WC run on InGa in P-6m2 finished: product of resistivity and electron mean free path in the ab plane = 7.396 10⁻¹⁶ Ω m², ρλ along the c-axis = 6.273 10⁻¹⁶ Ω m²
DFT (r2SCAN) run on Ni2CuSn in I-4m2 finished: product of resistivity and electron mean free path in the ab plane = 7.700 10⁻¹⁶ Ω m², ρλ along the c-axis = 6.973 10⁻¹⁶ Ω m²
GAM run on nickel disilicide in Fm-3m, +3.6% biaxial strain in the (111) plane, other dimensions held finished: product of resistivity and electron mean free path in the ab plane = 11.78 10⁻¹⁶ Ω m², ρλ along the c-axis = 13.25 10⁻¹⁶ Ω m²
DFT (r2SCAN) run on VPd2Au in P4/mmm finished: product of resistivity and electron mean free path in the ab plane = 6.294 10⁻¹⁶ Ω m², ρλ along the c-axis = 11.31 10⁻¹⁶ Ω m²